First-principles data

r²SCAN+U+rVV10 run on FeAgKBr5 (space group C2/c) finished: m_e* = 14.00 mₑ
r²SCAN+U run on Mn4La2Ra2O11 (space group Cmmm) finished: m_e* = 0.63 mₑ
r²SCAN+rVV10 run on C13H10O3S4 (space group P-1) finished: m_e* = 4.90 mₑ
r²SCAN run on HfAg2SrF8 (space group Pmmm) finished: m_e* = 0.59 mₑ
r²SCAN run on Ti2Ni2InSb (space group I-42d) finished: m_e* = 0.91 mₑ
r²SCAN+U run on NiCuF4 (space group Pc) finished: m_e* = 12.00 mₑ
r²SCAN+rVV10 run on Cd2HgS3 (space group Cmc2_1) finished: m_e* = 0.13 mₑ
r²SCAN run on AgK3Ge4 (space group Pmmn) finished: m_e* = 0.57 mₑ
r²SCAN+rVV10 run on AgP15 (space group P-1) finished: m_e* = 0.90 mₑ
r²SCAN run on LiNpO6P (space group P-1) finished: m_e* = 10.00 mₑ
r²SCAN run on Pd2RaS4 (space group P2_1/m) finished: m_e* = 0.97 mₑ
r²SCAN+U+rVV10 run on V6O5F19 (space group P1) finished: m_e* = 25.00 mₑ
r²SCAN+rVV10 run on C10H12AgN3O6 (space group P-1) finished: m_e* = 3.60 mₑ
r²SCAN run on alpha-trizinc divanadate finished: m_e* = 4.00 mₑ
r²SCAN+U run on YCr(PO4)2 (space group P-3m1) finished: m_e* = 6.90 mₑ
r²SCAN+rVV10 run on C13H21NO4S (space group C2) finished: m_e* = 1.80 mₑ